Within r²SCAN+rVV10, CoNiPt2 (P4/mmm) is found to have a density of 16.03 g/cm³, an energy above competing phases of -3 meV/atom, a cohesive energy of 5.67 eV/atom and a states at Fermi level of 0.73 per eV per atom.
Ca2ThI6 (P2/m) was studied in r²SCAN+rVV10, where its density equals 5.00 g/cm³, its cohesive energy equals 3.70 eV/atom and its states at Fermi level equals 0.289 per eV per atom.
Within DFT-r2SCAN, CeAlSi2 (P-3m1) is found to have a density of 4.44 g/cm³, an energy above competing phases of -5 meV/atom, a cohesive energy of 4.76 eV/atom and a states at Fermi level of 0.40 per eV per atom.
Within DFT-r2SCAN, Cu7O8 (Immm) is found to have a density of 5.21 g/cm³, an energy above competing phases of 54 meV/atom, a cohesive energy of 3.99 eV/atom and a states at Fermi level of 0.18 per eV per atom.